First-principles data

| Formula | Symmetry | Case | Functional | CBM depth below vacuum [eV] |
|---|---|---|---|---|
| orthorhombic SrSnO₃ | #62 | (001) surface plane, 8.7 Å film | HSE06@PBE | 4.6 |
| CaF₂ | - | (010) slab, about 7 Å thick, with H for the outermost F | PBE | 0.9 |